Q: What does ωB97X-D3(BJ) give for gaseous TiMe⁺ (triplet, cation of: methyltitanium)?
A: The Hirshfeld atomic charge of Ti is 1.08 e, the Hirshfeld charge on the CH₃ ligand is -0.08 e, the spin population (Hirshfeld) of the titanium atom is 2.00 and the Hirshfeld spin on the Me ligand is 0.01.

Q: What does ωB97X-D3(BJ) give for gaseous TiCl3(NHtBu)⁻ (doublet, anion of: (tert-butylamido)trichlorotitanium)?
A: The Hirshfeld atomic charge of Ti is 0.29 e, the partial charge per Cl atom (Hirshfeld) is -0.34 e, the Hirshfeld charge on the tert-butylamido ligand is -0.26 e, the spin population (Hirshfeld) of the titanium atom is 0.90, the unpaired spin population on each chlorine from Hirshfeld analysis is 0.02 and the Hirshfeld spin population on the tert-butylamido ligand is 0.03.

Q: What does ωB97X-D3(BJ) give for gaseous Ti(O)H⁻ (triplet, anion of: hydridooxotitanium)?
A: The Hirshfeld atomic charge of Ti is -0.16 e, the Hirshfeld atomic charge of O is -0.56 e, the Hirshfeld atomic charge of H is -0.28 e, the spin population (Hirshfeld) of the titanium atom is 2.01, the spin population (Hirshfeld) of the oxygen atom is -0.04 and the spin population (Hirshfeld) of the hydrogen atom is 0.03.

Q: What does ωB97X-D3(BJ) give for gaseous Ti(OMe)2⁺ (doublet, cation of: dimethoxotitanium)?
A: The Hirshfeld atomic charge of Ti is 1.07 e, the Hirshfeld charge on each methoxy ligand is -0.04 e, the spin population (Hirshfeld) of the titanium atom is 1.01 and the spin population per OMe ligand (Hirshfeld) is -0.01.

Q: What does ωB97X-D3(BJ) give for gaseous Ti(SH)3⁺ (singlet, cation of: tris(sulfanyl)titanium)?
A: The Hirshfeld atomic charge of Ti is 0.63 e and the q_Hirshfeld per SH ligand is 0.12 e.

Q: What does ωB97X-D3(BJ) give for gaseous TiH3(SH)⁻ (doublet, anion of: trihydrido(sulfanyl)titanium)?
A: The Hirshfeld atomic charge of Ti is 0.09 e, the Hirshfeld net atomic charge of each hydrogen atom bonded only to the central titanium atom is -0.25 e, the SH group Hirshfeld charge is -0.35 e, the spin population (Hirshfeld) of the titanium atom is 0.96, the Hirshfeld spin density on each terminal H of the central Ti atom is 0 and the Hirshfeld spin population on the sulfanyl ligand is 0.03.

Q: What does ωB97X-D3(BJ) give for gaseous Ti(O)H2⁺ (doublet, rearranged, cation of: dihydridooxotitanium)?
A: The Hirshfeld atomic charge of Ti is 1.12 e, the Hirshfeld atomic charge of O is -0.28 e, the lowest H Hirshfeld atomic charge is -0.10 e, the most positive Hirshfeld charge on a single H atom is 0.26 e, the spin population (Hirshfeld) of the titanium atom is 1.02 and the spin population (Hirshfeld) of the oxygen atom is -0.02.

Q: What does ωB97X-D3(BJ) give for gaseous Ti(CF3)(OMe)3⁺ (doublet, cation of: trimethoxo(trifluoromethyl)titanium)?
A: The Hirshfeld atomic charge of Ti is 0.73 e, the Hirshfeld charge q(CF₃) is 0.32 e, the Hirshfeld charge on each methoxy ligand is -0.02 e, the spin population (Hirshfeld) of the titanium atom is 0.18, the spin population on CF₃ (Hirshfeld) is 0.82 and the spin population per OMe ligand (Hirshfeld) is 0.

Task: estimate the ωB97X-D3(BJ) result for gaseous Ti(SMe)4⁻ (doublet, anion of: tetrakis(methanethiolato)titanium).
Answer: Hirshfeld atomic charge of Ti 0.23 e, least positive Hirshfeld charge on one methanethiolato ligand -0.32 e, most positive Hirshfeld charge on one methanethiolato ligand -0.31 e, spin population (Hirshfeld) of the titanium atom 0.89, lowest Hirshfeld spin population on one methanethiolato ligand 0.02 and highest Hirshfeld spin population on one methanethiolato ligand 0.03

Task: estimate the ωB97X-D3(BJ) result for gaseous TiHCl3 (name: trichlorohydridotitanium).
Answer: Hirshfeld atomic charge of Ti 0.44 e, Hirshfeld atomic charge of H -0.09 e and partial charge per Cl atom (Hirshfeld) -0.12 e

Task: estimate the ωB97X-D3(BJ) result for gaseous TiCl4(PMe3)⁻ (doublet, anion of: tetrachloro(trimethylphosphine)titanium).
Answer: Hirshfeld atomic charge of Ti 0.20 e, lowest Cl Hirshfeld atomic charge -0.37 e, most positive Hirshfeld charge on a single Cl atom -0.30 e, Hirshfeld charge on the trimethylphosphine ligand 0.07 e, spin population (Hirshfeld) of the titanium atom 0.89 and unpaired spin population on each chlorine from Hirshfeld analysis 0.03

Q: What does ωB97X-D3(BJ) give for gaseous TiCl2(OH)2 (name: dichlorodihydroxotitanium)?
A: The Hirshfeld atomic charge of Ti is 0.57 e, the partial charge per Cl atom (Hirshfeld) is -0.17 e and the Hirshfeld group charge of each hydroxido ligand is -0.11 e.

Q: What does ωB97X-D3(BJ) give for gaseous TiMe2⁺ (doublet, cation of: dimethyltitanium)?
A: The Hirshfeld atomic charge of Ti is 1.02 e, the Hirshfeld fragment charge per coordinated methyl group is -0.01 e, the spin population (Hirshfeld) of the titanium atom is 1.04 and the Hirshfeld spin density on each methyl ligand is -0.02.

Task: estimate the ωB97X-D3(BJ) result for gaseous Ti(OH)4 (name: tetrahydroxotitanium).
Answer: Hirshfeld atomic charge of Ti 0.69 e and Hirshfeld group charge of each hydroxido ligand -0.17 e

Task: estimate the ωB97X-D3(BJ) result for gaseous TiF(NMe2) (name: (dimethylamido)fluorotitanium).
Answer: Hirshfeld atomic charge of Ti 0.46 e, Hirshfeld atomic charge of F -0.32 e, NMe₂ fragment Hirshfeld charge -0.14 e, spin population (Hirshfeld) of the titanium atom 1.93, spin population (Hirshfeld) of the fluorine atom 0.02 and sum of Hirshfeld atomic spin populations over the dimethylamido ligand 0.06

Q: What does ωB97X-D3(BJ) give for gaseous Ti(MeCp)F3⁺ (doublet, cation of: trifluoro(methylcyclopentadienyl)titanium)?
A: The Hirshfeld atomic charge of Ti is 0.71 e, the methylcyclopentadienyl ligand charge (Hirshfeld) is 0.82 e, the lowest F Hirshfeld atomic charge is -0.18 e, the most positive Hirshfeld charge on a single F atom is -0.17 e, the spin population (Hirshfeld) of the titanium atom is 0.09 and the integrated Hirshfeld spin density on the methylcyclopentadienyl ligand is 0.86.

Task: estimate the ωB97X-D3(BJ) result for gaseous Ti(OMe)⁻ (triplet, anion of: methoxotitanium).
Answer: Hirshfeld atomic charge of Ti -0.58 e, methoxy group Hirshfeld charge q(OMe) -0.42 e, spin population (Hirshfeld) of the titanium atom 1.97 and Hirshfeld α − β electron population of the CH3O fragment 0.03

Q: What does ωB97X-D3(BJ) give for gaseous TiCl2(OtBu)⁻ (triplet, anion of: (tert-butoxo)dichlorotitanium)?
A: The Hirshfeld atomic charge of Ti is 0.18 e, the partial charge per Cl atom (Hirshfeld) is -0.42 e, the Hirshfeld partial charge of the tert-butoxo ligand is -0.34 e, the spin population (Hirshfeld) of the titanium atom is 1.87, the unpaired spin population on each chlorine from Hirshfeld analysis is 0.05 and the Hirshfeld spin population of the tert-butoxy group is 0.03.

Task: estimate the ωB97X-D3(BJ) result for gaseous TiCl3(OH)⁺ (doublet, cation of: trichloro(hydroxo)titanium).
Answer: Hirshfeld atomic charge of Ti 0.67 e, lowest Cl Hirshfeld atomic charge 0.02 e, most positive Hirshfeld charge on a single Cl atom 0.15 e, charge on the hydroxy group from Hirshfeld population analysis 0.02 e, spin population (Hirshfeld) of the titanium atom -0.02 and lowest Hirshfeld spin population among the chlorine atoms 0.01

Q: What does ωB97X-D3(BJ) give for gaseous TiCpCl⁻ (quartet, anion of: chloro(cyclopentadienyl)titanium) (remark: a ground state's spin is unsure)?
A: The Hirshfeld atomic charge of Ti is -0.04 e, the net Hirshfeld charge on the C₅H₅ ligand is -0.53 e, the Hirshfeld atomic charge of Cl is -0.43 e, the spin population (Hirshfeld) of the titanium atom is 2.47, the Hirshfeld spin population ρ_s(Cp) is 0.48 and the spin population (Hirshfeld) of the chlorine atom is 0.04.

Task: estimate the ωB97X-D3(BJ) result for gaseous TiHF3 (name: trifluorohydridotitanium).
Answer: Hirshfeld atomic charge of Ti 0.75 e, Hirshfeld atomic charge of H -0.10 e and partial charge per F atom (Hirshfeld) -0.22 e

Task: estimate the ωB97X-D3(BJ) result for gaseous TiCl3(NHtBu) (name: (tert-butylamido)trichlorotitanium).
Answer: Hirshfeld atomic charge of Ti 0.44 e, lowest Cl Hirshfeld atomic charge -0.17 e, most positive Hirshfeld charge on a single Cl atom -0.15 e and Hirshfeld charge on the tert-butylamido ligand 0.04 e

Task: estimate the ωB97X-D3(BJ) result for gaseous TiCl3(OiPr)⁺ (doublet, cation of: trichloro(isopropoxo)titanium) (remark: the ion is at best metastable).
Answer: Hirshfeld atomic charge of Ti 0.54 e, lowest Cl Hirshfeld atomic charge -0.03 e, most positive Hirshfeld charge on a single Cl atom -0.02 e, Hirshfeld charge of the isopropoxy group 0.53 e, spin population (Hirshfeld) of the titanium atom 0.00 and lowest Hirshfeld spin population among the chlorine atoms 0.00

Q: What does ωB97X-D3(BJ) give for gaseous TiOBr2⁻ (doublet, anion of: dibromooxotitanium)?
A: The Hirshfeld atomic charge of Ti is 0.27 e, the Hirshfeld atomic charge of O is -0.51 e, the partial charge per Br atom (Hirshfeld) is -0.38 e, the spin population (Hirshfeld) of the titanium atom is 1.00, the spin population (Hirshfeld) of the oxygen atom is -0.03 and the unpaired spin population on each bromine from Hirshfeld analysis is 0.01.